Computed values

the fcc Cu(111) / 7.5 Si atoms per nm² / fcc Cu(111) junction, listed from the bottom up, close-packed rows parallel, the two leads twinned | r²SCAN (remark: an idealized interface; a lower structure may exist) | σ_Bader(Si): 0.6 e/nm²
the hcp Ru(0001) / 12.3 Si atoms per nm² / hcp Ru(0001) junction, listed from the bottom up, close-packed rows parallel | r²SCAN (remark: an idealized interface; a lower structure may exist) | σ_Bader(Si): 7.3 e/nm²